{"compound": "amorphous SiO₂ surface bearing 4.1 OH groups per nm²", "system": "reaction O-[C3H9Si]* + AlMe3 → O-AlMe2* + [C3H9Si]Me (AlMe3 = trimethylaluminium) at a full inhibitor layer of (dimethylamino)trimethylsilane (bound by SiMe3(NMe2) + H* → SiC3H9* + C2H7N; 2.8 per nm²), less one molecule per cell,, 1.45 nm² supercell", "method": "ωB97M-V//r2SCAN+rVV10", "remark": "not checked against measurements; one patch of a glass that a learned potential made; the slab has a lower form", "transition-state energy (relative to the separated reactants) [eV]": 1.07, "activation barrier (from the adsorbed state) [eV]": 2.04, "reaction energy (from the separated reactants to the adsorbed products) [eV]": -1.29, "reaction energy (from the separated reactants to the separated products) [eV]": -0.83}
{"compound": "wurtzite-structure (B4) CoO(0001) with 5.7 bridging OH per nm², standing in for the native oxide of cobalt", "system": "reaction O-H* + MoO2Cl2 → O-MoO2Cl* + HCl, 1.40 nm² supercell", "method": "optB88-vdW//r2SCAN+rVV10", "remark": "r2SCAN+rVV10 missed its lab check on barriers; a lower path may exist; a structure isn't fully relaxed; other bonds change too; this method nearly closes the oxide's gap", "transition-state energy (relative to the separated reactants) [eV]": -1.43}
{"compound": "clean W(110)", "system": "reaction [C5H7O2]* + WCl5 → Cl* + [C5H7O2]WCl4* at a full inhibitor layer of acetylacetone (enol) (bound by Hacac → C5H7O2* + ½ H2; 2.7 per nm²), 1.48 nm² supercell", "method": "r2SCAN+rVV10", "remark": "not checked against measurements; from a constrained structure, not a true saddle; the top may be a constrained point on the way into the layer", "transition-state energy (relative to the separated reactants) [eV]": -0.19}
{"compound": "clean Ru(0001)", "system": "reaction [C4H10O3P]H* + MoO2Cl2 → [C4H10O3P]MoOCl2(OH)* at a full inhibitor layer of butylphosphonic acid (bound by BuPO3H2 → PC4H10O3* + ½ H2; 5.7 per nm²), 1.57 nm² supercell", "method": "optB88-vdW//r2SCAN+rVV10", "remark": "not checked against measurements; an inhibitor lifts off the surface, over an unknown barrier; an unconfirmed saddle; its electronic state is in doubt; the reference layer relaxed to a lower form", "transition-state energy (relative to the separated reactants) [eV]": 0.33}